Computed values

Within r²SCAN+rVV10, tetragonal ordered Cs0.5Rb0.5F [P4/mmm] is found to have an enthalpy of formation of -2.86 eV per atom.